Ag2GaAlS4 [Ama2]; PET-MAD-S 1.6 (machine-learned potential); formation energy from the elements -0.69 eV/atom
Hg2ZnTe3 [P3m1]; PBE+D3(BJ); formation energy from the elements -0.19 eV/atom
Ge5Sn3 [P3m1]; DFT-PBEsol; formation energy from the elements 0.05 eV/atom
GaAlAsSb [R3m]; r²SCAN+D3(BJ); formation energy from the elements -0.36 eV/atom
Lu3NTe3 [P-62m]; DFT-r2SCAN (remark: doubtful: it includes the strain energy of another functional's geometry); formation energy from the elements -1.53 eV/atom
PbSnO2Te [I4mm]; DFT-PBEsol; formation energy from the elements -0.91 eV/atom
AuGa3 [Fm-3m]; DFT-PBEsol; formation energy from the elements -0.04 eV/atom
SrTiO3 [R3m]; MACE-MPA-0+D3(BJ) (machine-learned potential); formation energy from the elements -3.39 eV/atom [measured: SrTiO3 (Pm-3m): formation enthalpy -1672.4 kJ/mol, or -3.4666 eV/atom (298 K)]
NiRhCo2 [P3m1]; DFT-PBEsol; formation energy from the elements 0.06 eV/atom
CuCd2Al [Pm]; DFT-PBEsol; formation energy from the elements 0.02 eV/atom
Hg6STe5 [P-4m2]; DFT (LDA) (remark: doubtful: it includes the strain energy of another functional's geometry); formation energy from the elements -0.15 eV/atom
BaSrZrPbO6 [Pmmm]; DFT (LDA); formation energy from the elements -2.85 eV/atom
CoPdGe2 [P2_1]; SevenNet-l3i5 (machine-learned potential); formation energy from the elements -0.26 eV/atom
Hf3SnO8 [Pmm2]; SevenNet-0 (machine-learned potential); formation energy from the elements -3.03 eV/atom
W2Sn2SeTe7 [Pm]; DFT (LDA) (remark: doubtful: it includes the strain energy of another functional's geometry); formation energy from the elements -0.01 eV/atom
HfZrCN [P2/m], started as P2/m (form 1); DFT-PBEsol; formation energy from the elements -1.53 eV/atom